Calculated properties

bare TiN(100), reaction Ru(tmm)(CO)3 → Ru(tmm)(CO)2* + CO* (Ru(tmm)(CO)3 = tricarbonyl(trimethylenemethane)ruthenium) at a full inhibitor layer of ethanol (bound by EtOH → C2H5O* + ½ H2; 6.7 per nm²), less one molecule per cell,, 1.78 nm² cell by r²SCAN+rVV10 => Bader charge on the reacting Ti atom in the transition state 1.85 e, Bader charge on the reacting Ru atom in the transition state 0.85 e, Bader charge on the reacting C atom in the transition state 0.88 e